Crystal  Symmetry  Method  Formation energy from the elements [eV per atom]
TiCo<sub>6</sub>Zn<sub>5</sub>  No. 10  r2SCAN  -0.03